Crystal & Space group & System & Theory & Remark & m_e* [m_0] & expt. \\
\hline
MoWTe4 & P-6m2 & - & MS2 & - & 0.46 & - \\
Ca2SO & P4/mmm & - & vdW-DF-C09 & - & 0.38 & - \\
ordered AlTa0.5Nb0.5S4 & C2 & +3% biaxial strain parallel to (001) & RPBE & - & 0.74 & - \\
delafossite CuRhO2 & - & uniaxial strain ε = -1.6% along [1-100] & GGA-PBEsol & doubtful & 0.51 & - \\
Rb2PdF6 & Fm-3m & - & DFT-LDA & - & 1.86 & - \\
ordered In0.5Ga0.5S0.25Se0.75 & - & two-dimensional structure, under an in-plane biaxial strain of +0.75% & GGA-PBEsol & - & 0.19 & - \\
HfO2 & Pca21 & at 2.5 GPa & GGA-PBEsol & - & 1.76 & - \\
In2Ga2Al3P7 & I-4m2 & uniaxial strain ε = -2% along [001] & GGA-PBEsol & - & 0.33 & - \\
MgZn2O3 & R3 & at 15 GPa & GGA-PBE & - & 0.26 & - \\
PbHg2SeTe2 & Imm2 & - & DFT-LDA & doubtful & 0.21 & - \\
Bi2Te2Se & - & two-dimensional structure, under an in-plane biaxial strain of +1% & GGA-PBE & - & 0.10 & - \\
ZnTe & F-43m & +2.4% biaxial strain in the (001) plane & DFT-LDA & - & 0.08 & unstrained ZnTe (cubic, F-43m): electron mass 0.122 m_e \\
PbZrO2Se & P4/mmm & at 5 GPa & GLLB-SC & - & 0.15 & - \\
La2BiAlO6 & P-6m2 & on the lattice of La2YAlO6 & r²SCAN & doubtful & 2.76 & - \\
KLaZr2O6 & Amm2 & - & GGA-PBEsol & doubtful & 0.68 & - \\
ordered Mg0.75Zn0.25S & C2/m & +1.2% biaxial strain parallel to (010) & r²SCAN & - & 0.36 & - \\